Calculated properties

Formula & Space group & System & Theory & Remark & Result \\
\hline
monoclinic ZrO$_{2}$ & P2$_{1}$/c, #14 & Mn-for-Zr substitution (Mn$_{\mathrm{Zr}}$), defect charge -2, electron spin 5/2, point symmetry ~C1 & PBEsol on HSE06 geometries & - & net spin magnetization summed over all Mn sites 4.52 electrons; net spin magnetization summed over all O sites 0.39 electrons; net spin magnetization summed over all Zr sites 0.09 electrons \\
anatase TiO2 with 4 P for Ti and 1 Ti vacancy in 16 formula units & - & lowest arrangement found, stress-free, space group P1, the ideal anatase cell's axes a ≤ b, single domain at 0 K and fixed strain & LDA & the same calculation in r2SCAN+rVV10 missed its lab check & average static dielectric constant 20.9; zero-frequency relative permittivity along a 26.8; b-axis static k value 21.2; static permittivity ε$_{c}$ 14.7 \\
amorphous Ga-Zn oxide (Ga:Zn = 5:1) & - & Ga atom (bonded to 4 O; 3.94 Å from the defect) at interstitial H (charge -1; as H on metal; nearest metals Zn at 1.6 Å, Ga at 1.7 Å, Ga at 3.0 Å, Ga at 3.1 Å and Ga at 3.6 Å) & r²SCAN & such values missed their lab check; a learned potential made the glass; usually not the lowest form at this charge & ⁷¹Ga QCC (C_Q) 13.6 MHz; EFG tensor asymmetry 0.68 \\
SiO$_{2}$(101) (α-cristobalite, 4.9 single silanols/nm²) & - & band of the bend of OH bonded to Si (mixed with the motion of the slab's own bonds; Si-O stretch of OH bonded to Si; the lower in wavenumber of 2 such; 2 modes per cell) at the reacting site before the step O-HfCl3* + MeNH2 → O-HfCl2(NHMe)* + HCl (earlier: HfCl4 binds at O-H and loses Cl as HCl), A$_{cell}$ = 1.6 nm² & rev-vdW-DF2 & such values missed their lab check in r2SCAN+rVV10; less sure, as it couples to atoms that were held & intensity-weighted centroid of the harmonic frequencies 847 cm⁻¹ \\
SiH$_{4}$* → SiH$_{3}$* + H* on TaSi$_{2}$(10$\bar{1}$2), Si-terminated, 7.9 CH$_{3}$O nm⁻² precoverage & - & lateral cell area: 1.53 nm² & harmonic transition-state theory on RPBE//rev-vdW-DF2 & the surface itself rearranges; the layer rearranges into a lower form than its reference; an adsorbed state may be short-lived; it may split as it lands; the layer has a lower arrangement that the search missed; counts from the reactant's rearranged layer; the top may be too high, as its layer is in a higher form than the reactant's; the search may have missed a lower arrangement of the layer; may include a further rebuilding of the surface; the reactant is unbound in this method, so this means little & log10 of the forward rate coefficient in s⁻¹ at 200 °C -4.1; log10 of the forward rate coefficient in s⁻¹ at 300 °C -1.7; log10 of the forward rate coefficient in s⁻¹ at 400 °C 0.1 \\
the product complex of the gas-phase ligand exchange RuHF4 + AlH3 → RuH2F3 + AlH2F & - & quartet & ωB97X-D3(BJ) (ωB97X-V for some structures) & - & entropy relative to the separated reactants at 298 K and 1 bar -151.7 J/(mol K) \\
amorphous 5:1:6 indium-gallium-zinc oxide & - & In atom (neighbours O at 2.00, 2.04, 2.06 and 2.18 Å; nearest metal In at 3.30 Å; 2.56 Å from the defect) at interstitial H (charge +1; as a hydroxyl; nearest metals Zn at 2.4 Å, Zn at 2.4 Å, In at 2.6 Å, Ga at 2.7 Å and In at 2.9 Å) & LAK on r²SCAN geometries & such values missed their lab check, which had only other elements; a learned potential made the glass & ¹¹⁵In quadrupolar coupling constant C_Q 338 MHz; EFG tensor asymmetry 0.68 \\
CdI2-type HfS$_{2}$ & - & vanadium-for-Hf substitution & HSE06 & less sure for a partly filled d or f shell; this method missed its lab check & (0/−) level relative to the valence band maximum 0.39 eV; (0/−) level's depth below the conduction band minimum 1.47 eV \\
β-Ga$_{2}$O$_{3}$ & C2/m, #12 & K-for-Ga substitution (K$_{\mathrm{Ga}}$), Ga site with 4 O ligands, mean bond length 1.84 Å, net spin moment 4 μB when the charge is +2 and 3 μB when it is +1, metastable geometry at charge +1 & HISS & the same atoms are lower as another defect; the spin is unsure & mass-weighted displacement ΔQ between charge states +2 and +1 2.79 amu^½ Å; largest single-atom relaxation between charge states +2 and +1 0.15 angstrom \\
monoclinic HfO$_{2}$ & P2$_{1}$/c, #14 & Ta-for-Hf substitution adjacent to a Lu-for-Hf substitution (Ta$_{\mathrm{Hf}}$–Lu$_{\mathrm{Hf}}$), charge -1, spin 1/2, about C1 symmetry, nucleus: O with 1 Hf at 2.00 Å, 1 Ta at 2.02 Å and 1 Lu at 2.25 Å, 2.02 Å from the atom with the most spin & r²SCAN on HSE06 geometries & in a test radical the isotropic part was over 25% off the all-electron value & isotropic hyperfine interaction with the oxygen-17 nucleus 0.85 MHz; anisotropic part b of the ¹⁷O hyperfine interaction (A∥ = a$_{iso}$ + 2b) -3.28 MHz \\
bimolecular gas-phase exchange HfF$_{4}$ + SiH(CH$_{3}$)$_{3}$ → HfHF$_{3}$ + SiF(CH$_{3}$)$_{3}$ & - & - & transition-state theory with Eckart tunneling on PW6B95-D3(BJ)//ωB97X-D3(BJ) & not checked against measurements & log10(k$_{∞}$/cm³ molecule⁻¹ s⁻¹) at 100 °C -24.6; log10(k$_{∞}$/cm³ molecule⁻¹ s⁻¹) at 200 °C -22.5; log10(k$_{∞}$/cm³ molecule⁻¹ s⁻¹) at 300 °C -21.0; log10(k$_{∞}$/cm³ molecule⁻¹ s⁻¹) at 400 °C -20.0 \\
Ce-doped β-Ga$_{2}$O$_{3}$ (C2/m, 1.67% of Ga sites substituted, 6.3×10²⁰ cm⁻³) & - & supercell with periodic neutral dopants, first shell 6 O, lattice vectors of the undoped host (r2SCAN) & r²SCAN & not checked against measurements & average relative change in lattice parameter for an unconstrained cell 0.392 %; lattice strain along a if the cell were freed 0.435 %; relaxed-cell strain along b 0.500 %; relaxed-cell strain normal to the ab plane 0.241 %; relative change in lattice parameter per unit dopant concentration 6.18 Å^3; theoretical strain-induced band-gap shift (dopant lattice strain only) -0.093 eV \\